tetragonal AlAsIn4Sb4 [I-4m2] by hybrid DFT (HSE06) → unit cell dimension a 4.511 Å, c lattice constant 31.91 Å, density ρ 5.362 g/cm^3, mean nearest-neighbor separation 2.739 Å, average distance between As and its 4 nearest neighbours 2.689 Å
orthorhombic AsNi2Sn (0 0 1) [Pmmn], 6.5 Å film by DFT-LDA (remark: doubtful: it includes the strain energy of another functional's geometry) → γ_surf 1.14 J m⁻²
Ru10CuRh5Pt4 [Pm], close pair by DFT (PBEsol) → N(E) within ~0.4 eV of EF 1.127 states/eV per atom, pair binding energy (negative = bound) 0.026 eV
rhombohedral F6LiRh [R-3], Ir-on-Rh substitution (Ir_Rh), 1 in 4 by DFT (PBEsol) (remark: doubtful: two programs disagree under PBEsol) → substitutional energy 0.03 eV
Hg3Zn2Te5 [Cm], Se substituting for Te (site 4 of 5), 1 in 15 by r2SCAN0 → calculated largest spacing between adjacent energy levels near the Fermi level 1.418 eV, calculated E_gap (HOMO-LUMO) 1.418 eV
Mn2FeTaO6 [R3], neutral Mn vacancy (site 2 of 2), 40-atom cell by DFT (r2SCAN) → mean outward NN displacement Δr around the defect 0.153 Å, maximum host-atom displacement Δr_max 0.259 Å
trigonal MoTa5 [P-3m1], Mn-on-Mo substitution (Mn_Mo), 1 in 6 by DFT (PBEsol) → N(E) within ~0.4 eV of EF 1.092 states/eV per atom
hexagonal Hf2P2Pd (11-20) [P6_3/mmc], 7.8 Å film by TASK → N(E) within ~0.2 eV of EF 0.297 states/eV per atom
MAX-phase niobium gallium carbide by HISS → N(E) within ~0.4 eV of EF 0.301 states/eV per atom
orthorhombic Al10Hg2NbTaTi2 [Pmm2], close pair by mBEEF → N(E) within ~0.4 eV of EF 0.483 states/eV per atom
InGa3AsPSb2 [I212121] by PET-OMat-S (machine-learned potential) → bulk modulus B 50 GPa
Hf4Zr3CN6 [Cm] by HSEsol → N(E) within ~0.4 eV of EF 0.260 states/eV per atom